Computed values

Crystal; Space group; System; Theory; Remark; Result
alpha-GaN; -; Ruᵢ defect, net spin 0 μB at charge +2 and 1 μB at charge +1; DD-r2SCAN; "one charge is never the lowest (negative U); such values missed their lab check"; "vertical photoionization energy (electron release from charge +1) 1.89 eV; vertical emission energy if radiative (hole capture at charge +1) 1.80 eV; vertical photoionization energy (hole release from charge +2) 3.65 eV"
monoclinic HfO2; P21/c; Ta on Hf's site, net spin 1 μB at charge 0 and 2 μB at charge -1; hybrid DFT (HSE06); such energies were too low in their lab check; vertical photoionization energy (electron release from charge -1) 1.36 eV
InGaZnO4; P2/m, monoclinic; technetium at the gallium position, cation-ordered structure, total magnetic moment 2 μB for q = +2 and 3 μB for q = +1; hybrid DFT (HSE06); such energies were too low in their lab check; "vertical photoionization energy (electron release from charge +1) 2.27 eV; vertical emission energy if radiative (hole capture at charge +1) 0.75 eV"
diamond cubic Si; Fd-3m; Se on Si's site next to a vacancy of Si, net spin 2 μB at charge 0 and 1 μB at charge -1; DD-r2SCAN; "the spin is unsure; such values missed their lab check"; "vertical photoionization energy (electron release from charge -1) 0.27 eV; vertical emission energy if radiative (hole capture at charge -1) 0.88 eV"
wurtzite ZnO; P63mc; interstitial N, net spin 2 μB at charge +1 and 1 μB at charge 0; DFT (r2SCAN); such energies were too low in their lab check; "vertical photoionization energy (electron release from charge 0) 1.01 eV; vertical emission energy if radiative (hole capture at charge 0) 0.25 eV"
4H-SiC; P63mc; interstitial Pt, net spin 0 μB at charge 0 and 1 μB at charge -1; hybrid DFT (HSE06); such energies were too low in their lab check; "vertical photoionization energy (electron release from charge -1) 1.05 eV; vertical emission energy if radiative (hole capture at charge -1) 2.09 eV"
α-Al₂O₃; -; P_Al defect, net spin 0 μB at charge 0 and 1 μB at charge -1; DD-r2SCAN; such values missed their lab check; "vertical photoionization energy (electron release from charge -1) 5.67 eV; vertical emission energy if radiative (hole capture at charge -1) 4.48 eV"
β-Si₃N₄; -; As_Si defect, net spin 1 μB at charge -4 and 0 μB at charge -5; HISS; "it has rearranged away from the named sites; one charge is never the lowest (negative U); an unsure charge correction; such values missed their lab check"; "vertical photoionization energy (electron release from charge -5) 1.50 eV; vertical emission energy if radiative (hole capture at charge -5) 5.13 eV"
monoclinic ZrO₂; -; Al_Zr defect, net spin 1 μB at charge 0 and 0 μB at charge -1; HISS; "the same atoms are lower as another defect; the host also self-traps holes; such values missed their lab check"; vertical photoionization energy (hole release from charge 0) 3.12 eV
bixbyite In₂O₃; Ia3̄, #206; V_O defect, net spin 0 μB at charge +2 and 1 μB at charge +1; DD-r2SCAN; such values missed their lab check; vertical photoionization energy (electron release from charge +1) 1.19 eV
α-quartz SiO₂; -; P_Si defect, net spin 1 μB at charge 0 and 0 μB at charge -1, in a metastable form at charge 0; hybrid DFT (HSE06); "one charge is never the lowest (negative U); such energies were too low in their lab check"; "vertical photoionization energy (electron release from charge -1) 5.93 eV; vertical emission energy if radiative (hole capture at charge -1) 1.89 eV; vertical photoionization energy (hole release from charge 0) 7.81 eV"
monoclinic HfZrO₄; Pc, #7; Mn_Hf defect, net spin 2 μB at charge +1 and 3 μB at charge 0; hybrid DFT (HSE06); "the spin is unsure; may be a broken-symmetry spin state; the host also self-traps holes; such energies were too low in their lab check"; vertical photoionization energy (hole release from charge +1) 2.03 eV
hexagonal La₂O₃; -; V_La defect, net spin 1 μB at charge 0 and 0 μB at charge -1, in a metastable form at charge 0; hybrid DFT (HSE06); "the same atoms are lower as another defect; the host also self-traps holes; such energies were too low in their lab check"; vertical photoionization energy (hole release from charge 0) 1.87 eV